Compound & Symmetry & Case & Functional & Result \\
\hline
ordered Cd$_{0.5}$Hg$_{0.5}$Se & P$\bar{4}$m2 & - & DFT (PBEsol) & density ρ 6.828 g/cm^3; mean distance to the closest neighbouring atom 2.644 Å; a-axis lattice constant 4.331 Å; lattice constant c 6.105 Å; average distance from the Se site to its 4 nearest neighbors 2.649 Å \\
AgCuAl2 & P4mm & +3% uniaxial strain along [100] & DFT (r2SCAN) & calculated bandgap energy 0.00 eV \\